Computed values

Compound; Space group; System; Method; Remark; Result
LaY3O6 (lanthanum yttrium oxide); C2, monoclinic; hole carriers; HSE06 + SOC; The holes are so heavy that they may hop rather than move in bands, which the calculation assumes; "S at carrier concentration 1e+18 cm⁻³ and T = 600 K 765 uV/K; S at carrier concentration 1e+19 cm⁻³ and T = 600 K 566 uV/K; S at carrier concentration 1e+20 cm⁻³ and T = 600 K 368 uV/K; S at carrier concentration 1e+21 cm⁻³ and T = 600 K 174 uV/K"
Sr5As4; Cmce; holes; r²SCAN + SOC; The undoped crystal's own electrons and holes change the coefficient by 10 μV/K or more up to 10¹⁸ per cm³ at 600 K and up to 10¹⁹ at 900 K, and the second set's often at heavier doping and lower temperature too. Those values hang on the gap, and on giving electrons and holes the same relaxation time. r2SCAN usually makes a gap too narrow. HSE06 gives these bands a gap of 1.03 eV; "S at carrier concentration 1e+18 cm⁻³ and T = 600 K 468 uV/K; S at carrier concentration 1e+19 cm⁻³ and T = 600 K 403 uV/K; S at carrier concentration 1e+20 cm⁻³ and T = 600 K 207 uV/K; S at carrier concentration 1e+21 cm⁻³ and T = 600 K 38 uV/K"
Sr2BN2F; Pnma, orthorhombic; CB electrons; HSE06 + SOC; -; "S at carrier concentration 1e+18 cm⁻³ and T = 600 K -483 uV/K; S at carrier concentration 1e+19 cm⁻³ and T = 600 K -288 uV/K; S at carrier concentration 1e+20 cm⁻³ and T = 600 K -118 uV/K"
Ca-Pb compound CaPb3; Pm-3m, cubic; hole carriers; HSE06 + SOC; -; "S at carrier concentration 1e+18 cm⁻³ and T = 600 K -28 uV/K; S at carrier concentration 1e+19 cm⁻³ and T = 600 K -28 uV/K; S at carrier concentration 1e+20 cm⁻³ and T = 600 K -25 uV/K; S at carrier concentration 1e+21 cm⁻³ and T = 600 K 9 uV/K"
IrP3O9; P-1, triclinic; CB electrons; r²SCAN + SOC; -; "S at carrier concentration 1e+18 cm⁻³ and T = 600 K -735 uV/K; S at carrier concentration 1e+19 cm⁻³ and T = 600 K -537 uV/K; S at carrier concentration 1e+20 cm⁻³ and T = 600 K -340 uV/K; S at carrier concentration 1e+21 cm⁻³ and T = 600 K -148 uV/K"
Li3NbO4 (lithium niobium oxide); I-43m, cubic; hole carriers; r²SCAN + SOC; The holes are so heavy that they may hop rather than move in bands, which the calculation assumes; "S at carrier concentration 1e+18 cm⁻³ and T = 600 K 900 uV/K; S at carrier concentration 1e+19 cm⁻³ and T = 600 K 702 uV/K; S at carrier concentration 1e+20 cm⁻³ and T = 600 K 504 uV/K; S at carrier concentration 1e+21 cm⁻³ and T = 600 K 307 uV/K"
AuGa5Te8; C2; holes; HSE06 + SOC; -; "S at carrier concentration 1e+18 cm⁻³ and T = 600 K 437 uV/K; S at carrier concentration 1e+19 cm⁻³ and T = 600 K 342 uV/K; S at carrier concentration 1e+20 cm⁻³ and T = 600 K 184 uV/K; S at carrier concentration 1e+21 cm⁻³ and T = 600 K 53 uV/K"
La3ScO6 (lanthanum scandium oxide); R-3, rhombohedral; CB electrons; HSE06 + SOC; -; "S at carrier concentration 1e+18 cm⁻³ and T = 600 K -656 uV/K; S at carrier concentration 1e+19 cm⁻³ and T = 600 K -460 uV/K; S at carrier concentration 1e+20 cm⁻³ and T = 600 K -284 uV/K; S at carrier concentration 1e+21 cm⁻³ and T = 600 K -158 uV/K"
ZnSnAsP; Cc, monoclinic; hole carriers; HSE06 + SOC; -; "S at carrier concentration 1e+18 cm⁻³ and T = 600 K 552 uV/K; S at carrier concentration 1e+19 cm⁻³ and T = 600 K 358 uV/K; S at carrier concentration 1e+20 cm⁻³ and T = 600 K 191 uV/K; S at carrier concentration 1e+21 cm⁻³ and T = 600 K 77 uV/K"
BaSrMgTeO6; F-43m, cubic; CB electrons; r²SCAN + SOC; -; "S at carrier concentration 1e+18 cm⁻³ and T = 600 K -462 uV/K; S at carrier concentration 1e+19 cm⁻³ and T = 600 K -267 uV/K; S at carrier concentration 1e+20 cm⁻³ and T = 600 K -103 uV/K"
orthorhombic CsPbBr3; -; hole carriers; r²SCAN + SOC; -; "S at carrier concentration 1e+18 cm⁻³ and T = 600 K 742 uV/K; S at carrier concentration 1e+19 cm⁻³ and T = 600 K 544 uV/K; S at carrier concentration 1e+20 cm⁻³ and T = 600 K 347 uV/K; S at carrier concentration 1e+21 cm⁻³ and T = 600 K 155 uV/K"
La2N2S; C2/c, monoclinic; hole carriers; r²SCAN + SOC; The undoped crystal's own electrons and holes change the coefficient by 10 μV/K or more up to 10¹⁹ per cm³ at 900 K, and the second set's often at heavier doping and lower temperature too. Those values hang on the gap, and on giving electrons and holes the same relaxation time. r2SCAN usually makes a gap too narrow. HSE06 gives these bands a gap of 1.26 eV; "S at carrier concentration 1e+18 cm⁻³ and T = 600 K 694 uV/K; S at carrier concentration 1e+19 cm⁻³ and T = 600 K 504 uV/K; S at carrier concentration 1e+20 cm⁻³ and T = 600 K 308 uV/K; S at carrier concentration 1e+21 cm⁻³ and T = 600 K 127 uV/K"